DFT results

Calculations on the reaction GeH2(g) → GeH2* (addition to dangling bonds; the Ge atom bridges the two sites) at two neighbouring rebonded atoms at a step's foot (bare Si and bare Si) on Si(001)-(2×1):H surface with SB steps of the rebonded type, bare only at the reaction site (in-plane supercell area 4.73 nm²) with r2SCAN+rVV10 yield a length of the new Ge-Si bond in the product (shorter of two) of 2.46 Å and a length of the new Ge-Si bond in the product (longer of two) of 2.47 Å.
Calculations on gaseous TaCl5(PMe3) (name: pentachloro(trimethylphosphine)tantalum) with ωB97X-D3(BJ) yield a Hirshfeld charge on the Ta atom of 0.50 e, a least positive Hirshfeld charge on one Cl atom of -0.17 e, a most positive Hirshfeld charge on one Cl atom of -0.14 e and a Hirshfeld charge on the trimethylphosphine ligand of 0.30 e.
Calculations on an O atom (bonded to 3 Ga; 2.25 Å from the defect) at interstitial H (charge +1; as a hydroxyl; nearest metals Ga at 2.3 Å, Zn at 2.5 Å, Ga at 2.5 Å, Ga at 2.5 Å and Zn at 2.8 Å) in In-Ga-Zn oxide (amorphous, 1:4:1 metal atomic ratio) with r2SCAN (remark: such values missed their lab check; a learned potential made the glass) yield a quadrupole coupling C_Q of ¹⁷O of 3.91 MHz and a field-gradient asymmetry η of 0.81.
Calculations on the aqueous cleavage of the Si-C bond of Si(CH2SiH3)2(OH)-CH2SiH3 (a cluster model of SiC or SiCO) by acid hydrolysis with H3O⁺ (3 further explicit waters, etchant at 1 mol/L, dissociative path) with LC-ωPBE-D3(BJ)/SMD//B3LYP-D4 (remark: this method missed its lab check; probably too high, as the hydronium must stay beside the bond) yield a Gibbs energy of the reactant complex relative to the separated reactants (25 °C) of 25.2 kJ/mol, a Gibbs energy of the first transition state relative to the separated reactants (H transfer, 25 °C) of 158.2 kJ/mol, a Gibbs energy of the first intermediate relative to the separated reactants (with the bond whole, 25 °C) of 141.9 kJ/mol, a Gibbs energy of the second intermediate relative to the separated reactants (with the bond broken and nothing in its place, 25 °C) of 130.6 kJ/mol, a Gibbs energy of the third intermediate relative to the separated reactants (with the bond broken and nothing in its place, 25 °C) of 122.7 kJ/mol and a Gibbs energy of the product complex relative to the separated reactants (25 °C) of -46.8 kJ/mol.